Simulation summary

According to r²SCAN, Mg2PtZn in Pmmn has a real dielectric function ε1(633 nm) of -20 and an ε2 at 633 nm of 17.
According to r²SCAN, Sr2CaSi2 in Immm has an average Bader volume of Sr of 22.0 Å^3, an average Bader volume of Ca of 17.7 Å^3 and an average Bader volume of Si of 42.6 Å^3.
According to r²SCAN, LiHfAu in P4/nmm has an ε2 at 0.5 eV excluding the intraband (Drude) term of 48, an ε2 at 0.75 eV excluding the intraband (Drude) term of 16, an ε2 at 1 eV excluding the intraband (Drude) term of 13, an ε2 at 1.25 eV excluding the intraband (Drude) term of 13, an ε2 at 1.5 eV excluding the intraband (Drude) term of 16 and an ε2 at 2 eV excluding the intraband (Drude) term of 21.
According to r2SCAN+rVV10, C2H6O6Zn in P21/c has a computed minimum vertical gap between the valence and conduction bands of 4.98 eV.
According to r²SCAN, the 119Sn Mössbauer spectrum of La3ZnSn in C2/m has an isomer shift (IS) at the Sn site relative to CaSnO3 or SnO2 of 1.92 mm/s, a Sn quadrupole splitting of -0.73 mm/s, a main component Vzz of the EFG tensor at Sn of 8.78 ×10²¹ V/m² and a tin electric field gradient (EFG) asymmetry parameter of 0.01.
At the r2SCAN+U level, Rb2LiCoO4 in Fddd shows an E_f of -1.37 eV/atom.
According to r²SCAN, AgZn5Al2 in Pbam has a dip position in the reflection spectrum of 480 nm and a reflectance at the dip of 72 %.
According to r2SCAN+rVV10, demicheleite-(Cl) (bismuth thiochloride) in Pnma has a Bi 6s electron count per atom (filled states) of 1.9, a centroid of the occupied Bi 6s PDOS (E_VBM = 0) of -9.58 eV, a Bi 6p electron count per atom (filled states) of 2.1, a S 3p electron count per atom (filled states) of 4.6, a centroid of the occupied S 3p PDOS (E_VBM = 0) of -1.90 eV and a Cl 3p electron count per atom (filled states) of 5.5.